α-quartz SiO2 [P3221], S on O's site next to interstitial Cu, charge 0, spin 1/2, about C1 symmetry, nucleus: O with 2 Si at 1.61 to 1.63 Å, 3.4 Å from the atom with the most spin by HSE06 (remark: this charge is never the stable one) => principal component of A(¹⁷O) with the smallest absolute value -8.28 MHz, ¹⁷O principal hyperfine coupling constant (middle by magnitude) -8.50 MHz, ¹⁷O A-tensor eigenvalue of largest magnitude -16.7 MHz, core spin-polarisation contribution to A_iso(¹⁷O) 1.82 MHz
m-HfO2, Cu–Ca complex (Cu_{i}–Ca_{Hf}), charge 0, spin 1/2, about C1 symmetry, nucleus: O with 1 Cu at 1.93 Å and 3 Hf at 2.14 to 2.21 Å, 1.93 Å from the atom with the most spin by HSE06 => principal component of A(¹⁷O) with the smallest absolute value -16.9 MHz, ¹⁷O principal hyperfine coupling constant (middle by magnitude) -17.0 MHz, ¹⁷O A-tensor eigenvalue of largest magnitude -63.6 MHz, core spin-polarisation contribution to A_iso(¹⁷O) 12.3 MHz
ordered Hf0.5Zr0.5O2 [No. 7], N–Al complex (NO–AlHf), polar orthorhombic phase, Hf and Zr in alternate (001) planes, charge +3, spin 1/2, on the O site with 2 Hf and 1 Zr at a mean 2.11 Å, about C1 symmetry, nucleus: O with 1 N at 1.32 Å, 1 Hf at 2.16 Å and 1 Zr at 2.54 Å, 1.32 Å from the atom with the most spin by HSE06 => principal component of A(¹⁷O) with the smallest absolute value 16.1 MHz, ¹⁷O principal hyperfine coupling constant (middle by magnitude) 18.3 MHz, ¹⁷O A-tensor eigenvalue of largest magnitude -106 MHz, core spin-polarisation contribution to A_iso(¹⁷O) 32.7 MHz
zircon (ZrSiO4), oxygen divacancy (VO–VO), charge -3, spin 1/2, about C1 symmetry, nucleus: O with 1 Si at 1.70 Å and 2 Zr at 2.10 to 2.20 Å, 3.8 Å from the atom with the most spin by HSE06 => principal component of A(¹⁷O) with the smallest absolute value -12.0 MHz, ¹⁷O principal hyperfine coupling constant (middle by magnitude) -12.2 MHz, ¹⁷O A-tensor eigenvalue of largest magnitude -17.4 MHz, core spin-polarisation contribution to A_iso(¹⁷O) 0.98 MHz
monoclinic ZrO2 [No. 14], Hf–Ga complex (HfZr–GaZr), charge 0, spin 1/2, about C1 symmetry, nucleus: O with 1 Ga at 1.91 Å and 2 Zr at 2.03 to 2.15 Å, 2.74 Å from the atom with the most spin by HSE06 (remark: a lower, rearranged state exists) => principal component of A(¹⁷O) with the smallest absolute value -0.02 MHz, ¹⁷O principal hyperfine coupling constant (middle by magnitude) 0.17 MHz, ¹⁷O A-tensor eigenvalue of largest magnitude -10.3 MHz, core spin-polarisation contribution to A_iso(¹⁷O) 2.56 MHz
A-La2O3, O–Zr complex (O_{i}–Zr_{La}), charge +2, spin 1/2, about C1 symmetry, nucleus: O with 4 La at 2.36 to 2.45 Å, 3.78 Å from the atom with the most spin by HSE06 => principal component of A(¹⁷O) with the smallest absolute value 0.14 MHz, ¹⁷O principal hyperfine coupling constant (middle by magnitude) 0.21 MHz, ¹⁷O A-tensor eigenvalue of largest magnitude -11.2 MHz, core spin-polarisation contribution to A_iso(¹⁷O) 3.15 MHz
α-Al2O3 [No. 167], Zn–Zn complex (ZnAl–ZnAl), charge -1, spin 1/2, about C1 symmetry, nucleus: O with 3 Al at 1.82 to 1.95 Å and 1 Zn at 2.15 Å, 2.78 Å from the atom with the most spin by HSE06 (remark: HSE06, which gave the structure, may spread the hole too far) => principal component of A(¹⁷O) with the smallest absolute value 2.43 MHz, ¹⁷O principal hyperfine coupling constant (middle by magnitude) 2.52 MHz, ¹⁷O A-tensor eigenvalue of largest magnitude -37.6 MHz, core spin-polarisation contribution to A_iso(¹⁷O) 11.1 MHz
zircon-type HfSiO4, Si–P complex (SiHf–PSi), charge 0, spin 1/2, about C1 symmetry, nucleus: O with 1 Si at 1.59 Å and 1 Hf at 2.09 Å, 2.69 Å from the atom with the most spin by HSE06 => principal component of A(¹⁷O) with the smallest absolute value -50.0 MHz, ¹⁷O principal hyperfine coupling constant (middle by magnitude) -50.2 MHz, ¹⁷O A-tensor eigenvalue of largest magnitude -65.1 MHz, core spin-polarisation contribution to A_iso(¹⁷O) 3.08 MHz